First-principles data

We ran revTPSS on TaMn2B6 (No. 191) and found that its net spin moment is 0.38 Bohr magnetons per atom.
When wurtzite-stannite Cu2MnGeS4 (+1.5% [001]/[100] shear strain) is calculated with SevenNet-l3i5 (machine-learned potential), the strain energy per atom is 0.262 meV atom⁻¹ and the shear stress τ is 0.291 GPa.